Simulation summary

When Ba₂Pt₃O₈ (space group #12) is calculated with r2SCAN meta-GGA, the principal EFG component V_zz at the Ba site is -21.8 ×10²¹ V/m², the Ba-site field-gradient asymmetry parameter is 0.23, the Ba quadrupolar coupling magnitude is 124 MHz and the highest pure quadrupole resonance frequency of barium is 62.6 MHz.
We ran r²SCAN+rVV10 on C26H26N2S4 (space group P1) and found that its E above hull is 204 meV atom⁻¹, its cohesion energy is 4.85 eV/atom and its crystallographic density D_x is 1.42 g/cm^3.
We ran r2SCAN meta-GGA on Y₄RuAl (space group #15) and found that its Y 4d contribution to N(E_F) in states per eV per Y atom is 0.92, its Ru 4d contribution to N(E_F) in states per eV per Ru atom is 0.34 and its Al 3p contribution to N(E_F) in states per eV per Al atom is 0.56.
We ran r2SCAN meta-GGA on Ce₃Pu₂TaN₆ (space group #12) and found that its electronic density of states N(E_F) with SO coupling is 0.72 per eV per atom.
When CrPt₂Au (space group #123) is calculated with r2SCAN meta-GGA, the volume per atom is 15.4 Å³ per atom.
When Cr2PaMoO8 (space group C2) is calculated with r²SCAN+U, the E above hull is 127 meV atom⁻¹, the crystallographic density D_x is 7.18 g/cm^3 and the ΔE_f with SOC is -2.615 eV/atom.
We ran r2SCAN meta-GGA on Mn₃Ru₄Al (space group #47) and found that its reflectivity at 450 nm is 58 %, its reflectivity at 550 nm is 56 %, its reflectivity at 633 nm is 56 % and its reflectivity at 650 nm is 56 %.
When Sc₃MgIn (space group #63) is calculated with r2SCAN meta-GGA, the electron population outside the atomic regions per formula unit is 0.45.
We ran r2SCAN meta-GGA on HfCo₆Ga₆ (space group #71) and found that its Hf 5d PDOS per atom integrated over occupied states is 3.2, its occupied Hf 5d band center relative to the Fermi level is -2.93 eV, its Co 3d PDOS per atom integrated over occupied states is 7.8, its occupied Co 3d band center relative to the Fermi level is -2.83 eV, its Ga 4s PDOS per atom integrated over occupied states is 1.1 and its occupied Ga 4s band center relative to the Fermi level is -7.19 eV.
We ran r2SCAN meta-GGA on BaIn₂Sn₈ (space group #12) and found that its hyperbolic window width is 0.00 eV and its mean imaginary dielectric constant ε₂ due to interband transitions at wavelengths of 800 to 2500 nm is 65.
When C₁₂H₂₄N₂O₂ (space group #14) is calculated with r²SCAN+rVV10, the Bader partial charge averaged over C sites is 0.21 e, the Bader partial charge averaged over H sites is 0.09 e, the Bader partial charge averaged over O sites is -1.22 e and the Bader partial charge averaged over N sites is -1.13 e.
We ran r²SCAN+rVV10 on PbIrCl6 (space group P-1) and found that its closest Ir–Cl contact distance is 2.30 Å and its closest Pb–Cl contact distance is 2.89 Å.
We ran r²SCAN+rVV10 shifted to the HSE06 gap on Rb₂TlTaS₄ (space group #82) and found that its ordinary-ray index of refraction at a wavelength of 589 nm is 2.34 and its n_c(589 nm) is 2.19.
When DyPSeS₃ (space group #2) is calculated with r²SCAN+rVV10 shifted to the HSE06 gap, the principal index of refraction at λ = 589 nm with vibration direction 23° from c is 2.35, the principal refractive index at 589 nm (32° from b) is 2.50 and the refractive index at 589 nm in a direction 18° from the a axis is 2.56.
When TaCoSi (space group #11) is calculated with r2SCAN meta-GGA, the imaginary part of the interband dielectric function at 0.5 eV is 37, the imaginary part of the interband dielectric function at 0.75 eV is 29, the imaginary part of the interband dielectric function at 1 eV is 29, the imaginary part of the interband dielectric function at 1.25 eV is 31, the imaginary part of the interband dielectric function at 1.5 eV is 33 and the imaginary part of the interband dielectric function at 2 eV is 26.
We ran r2SCAN meta-GGA on Co₃Ni (space group #12) and found that its 11 component of the elastic stiffness tensor in Voigt notation is 397 GPa, its 12 component of the elastic stiffness tensor in Voigt notation is 104 GPa, its 13 component of the elastic stiffness tensor in Voigt notation is 145 GPa, its 22 component of the elastic stiffness tensor in Voigt notation is 376 GPa, its 23 component of the elastic stiffness tensor in Voigt notation is 176 GPa and its 33 component of the elastic stiffness tensor in Voigt notation is 337 GPa.